First-principles data

## Sc2In3N5 in No. 160, neutral Sc-site vacancy (V_Sc) (site 2 of 2), 30-site supercell
DFT-LDA results
total spin moment per cell: 3 μ_B
largest atomic spin magnetic moment: 0.762 μ_B

## (100)-oriented Bi2CuO4 surface in No. 139, 5.9 Å slab
HSE results
remark: doubtful: it includes the strain energy of another functional's geometry
E_surf: 0.71 J/m²

## GaAl5N4P2 in No. 8, S incorporated on the P sublattice (S_P) (site 2 of 2), 1/8 substitution
r²SCAN results
a: 17.72 Å
lattice parameter b: 3.358 Å
unit-cell parameter c: 5.404 Å
mean dopant-site bond length (CN = 4): 2.349 Å
change in cell volume per atom: 0.194 %

## WMo3 in Pm-3n
GGA-PBEsol results
DOS within ~0.4 eV of EF: 0.614 states/eV per atom